Simulation summary

According to PET-OMAD-S (machine-learned potential), Cd4ZnSeTe4 [I-4m2] has an atomic volume of 32 Å3/atom.